Simulation summary

Ba$_5$H$_2$I$_4$O$_2$ (Cmcm, orthorhombic) (gap: G0W0, wavelength: 355, thickness: 500) was studied in r2SCAN+rVV10 with independent particles and G0W0's gap, at 355 nm, where its n at 355 nm (for ħω < direct E$_g$) equals 2.04 and its birefringence at 355 nm (if below the direct band gap) equals 0.018.